Simulation summary

Task: estimate the HSE06 ΔSCF on r2SCAN+rVV10 geometries result for a Hf atom (in C3H8HfN; bonded to N, and to 4 O of the surface) of the adsorbed product of the step O-H* + (O)2Hf(NEtMe)2* → (O)3Hf(NEtMe)* + HNEtMe (earlier: Hf(NEtMe)4 binds at O-H and loses NEtMe as HNEtMe, then the grafted group loses NEtMe as HNEtMe to another O-H) on hydroxylated m-HfO2(001) at a bridging OH coverage of 7.6 nm⁻² (coverage 0.95 per nm²) (remark: not checked against measurements; the product may have lower forms; less sure for a transition metal in a compound).
Answer: core-level Hf 4f7/2 binding-energy shift (relative to Hf bonded to 4 N in gaseous Hf(NEtMe)4) 0.86 eV